{"compound": "monoclinic (P21/c) Hf0.5Zr0.5O2 with Tm on 18.8% of the cation sites and compensating vacancies on 4.69% of the O sites", "system": "stress-free, one quasi-random Hf13Zr13Tm6O61 cell", "method": "DFT (PBEsol)", "direction-averaged clamped-strain static permittivity": 18.2, "smallest principal component of the clamped static dielectric tensor": 16.0, "intermediate principal static dielectric constant (strain-clamped)": 18.7, "greatest principal value of the static relative permittivity tensor at zero strain change": 19.8}
{"compound": "monoclinic (P21/c) ZrO2 with Sr on 3.12% of the cation sites and compensating vacancies on 1.56% of the O sites", "system": "clamped to the polar phase's (001) plane at +1% biaxial strain, in its own lowest orientation, one quasi-random Zr31SrO63 cell", "method": "DFT (r2SCAN)", "remark": "not checked against measurements", "direction-averaged clamped-strain static permittivity": 21.2, "clamped out-of-plane static dielectric constant with the long axis normal to the film and the 2-fold axis in-plane": 17.7, "orientationally averaged ε∞": 4.82, "smallest principal component of the clamped static dielectric tensor": 17.4, "intermediate principal static dielectric constant (strain-clamped)": 22.9, "greatest principal value of the static relative permittivity tensor at zero strain change": 23.4}
{"compound": "monoclinic Hf₀.₂₅Zr₀.₇₅O₂, space group P21/c, with Ge substituted on 3.12% of the cation sublattice", "system": "0 GPa, Zr₂₄Hf₇GeO₆₄ quasirandom supercell, single configuration", "method": "r2SCAN+rVV10", "direction-averaged clamped-strain static permittivity": 19.2, "smallest principal component of the clamped static dielectric tensor": 15.9, "intermediate principal static dielectric constant (strain-clamped)": 19.8, "greatest principal value of the static relative permittivity tensor at zero strain change": 21.8}
{"compound": "polar o-HfO₂ with 6.25% of the cations replaced by In and 1.56% of the O sites left vacant as compensation", "system": "0 GPa, Hf₃₀In₂O₆₃ quasirandom supercell, single configuration", "method": "DFT (r2SCAN)", "direction-averaged clamped-strain static permittivity": 21.3, "low-frequency dielectric constant along [100], the long axis, at constant strain": 18.8, "εb at fixed strain (static)": 22.8, "clamped static relative permittivity along the polar axis c": 22.2}